Computed values

At the PBEsol level, CoCr2O4 (F-43m) shows a max. atomic spin moment m$_s$ of 2.671 μB.
At the r2SCAN level, K3CoV2O8 (C2/m) shows a max. atomic spin moment m$_s$ of 3.050 μB.
According to PBEsol, gadolinium scandate (GdScO$_3$) (P3m1) (lattice parameters set to LaScO$_3$ values) has a max. atomic spin moment m$_s$ of 6.772 μB.
According to r2SCAN, KMn8O13 (R-3) has a max. atomic spin moment m$_s$ of 3.870 μB.
At the PBE level, Sr$_2$HfMnO$_6$ (P4/mmm) (lattice parameters set to Sr$_2$HfTiO$_6$ values) shows a max. atomic spin moment m$_s$ of 2.797 μB.
At the LDA level, Zr2FeSe2S2 (Cm) (+1% biaxial strain in the (001) plane, other dimensions held) shows a max. atomic spin moment m$_s$ of 2.455 μB.
According to PBE+U, Li$_4$ScCo$_3$O$_8$ (R$\bar{3}$m) has a max. atomic spin moment m$_s$ of 0.000 μB.
According to PBEsol, NdNaOS (P4/nmm) has a max. atomic spin moment m$_s$ of 2.865 μB.
According to PBE, Li$_8$FeZnGe$_3$ (R3c) has a max. atomic spin moment m$_s$ of 2.590 μB.
At the r2SCAN level, Ti3VO6 (Cmmm) shows a max. atomic spin moment m$_s$ of 2.560 μB.
According to PBE, Mn$_3$O$_2$F$_4$ (Pmn2$_1$) has a max. atomic spin moment m$_s$ of 4.187 μB.
At the HSE06 level, orthorhombic yttrium chromite (FM ordering) shows a max. atomic spin moment m$_s$ of 2.873 μB. In experiments on YCrO3 (orthorhombic perovskite, Pnma), the ordered moment is 3 μB (for Cr, neutron diffraction).
At the PBE level, Mn$_4$IrSi$_7$ (I$\bar{4}$m2) shows a max. atomic spin moment m$_s$ of 1.610 μB.
At the PBEsol level, nickel orthotitanate (Ni$_2$TiO$_4$) (Fd$\bar{3}$m) (at 10 GPa) shows a max. atomic spin moment m$_s$ of 1.479 μB.
At the PBEsol level, Mn$_2$HgTe$_3$ (I$\bar{4}$m2) (remark: not the ground state) shows a max. atomic spin moment m$_s$ of 4.225 μB.
At the r2SCAN level, InFe$_3$O$_6$ (R3) shows a max. atomic spin moment m$_s$ of 4.010 μB.